Cu2HgSiSeS3 in Cm, #8 was studied in PBEsol, where its speed of sound (longitudinal, polycrystalline) equals 4.587 km/s, its polycrystalline shear wave velocity equals 2.259 km/s and its θ_D^el equals 280.3 K.
NbCu2 in I4/mmm, #139 was studied in PBEsol, where its bulk modulus K equals 175 GPa.
Within HSE06, AgBS2 in C2/m, #12 is found to have an enthalpy of formation of -0.16 eV per atom.
Within optPBE-vdW, Ba2PtCu in R3m, #160 is found to have a DOS within ~0.2 eV of E_F of 0.889 states/eV per atom and a ⟨v_F⟩ of 3.210 10⁵ m/s.
Within r2SCAN, MgTl2SiSe4 in I-42m, #121 (under biaxial strain of +1% in the (001) plane) is found to have an atomic volume of 27.5 Å³ per atom.
Within r2SCAN+D3(BJ), PbCl4 in I-42m, #121 (at 6 gigapascals) (remark: without LO-TO splitting) is found to have a highest-frequency Γ mode without LO–TO splitting of 366 cm-1.
Within r2SCAN, Ba2Ag5LaSe5S in Cm, #8 (under biaxial strain of +1% in the (010) plane) is found to have a calculated direct band gap of 1.559 eV.
MgSc2Au in P4/mmm, #123 was studied in r2SCAN, where its basal-plane resistivity scaling figure of merit (ρ_0λ) equals 10.51 10⁻¹⁶ Ω m² and its ρ_0λ along c equals 21.39 10⁻¹⁶ Ω m².
ScIn2N3 in P-3m1, #164 was studied in PBEsol, where its lowest zone-center optical phonon frequency (negative if imaginary) equals 107.5 cm-1.
InAlB2N4 in I-42m, #121 was studied in HSE06, where its calculated electronic band gap equals 4.14 eV.
Within PBEsol, ZnAlPSe in R3m, #160 is found to have an elastic stiffness coefficient c13 of 43.08 GPa, an elastic stiffness coefficient c33 of 143.8 GPa, an elastic stiffness coefficient c44 of 32.72 GPa, an isotropic Poisson ratio (VRH) of 0.289, a speed of sound (longitudinal, polycrystalline) of 5.651 km/s and a polycrystalline shear wave velocity of 3.077 km/s.
Within PBEsol, PbZnSn2Se4 in Pmmm, #47 is found to have a lowest zone-center optical phonon frequency (negative if imaginary) of -92.08 cm-1.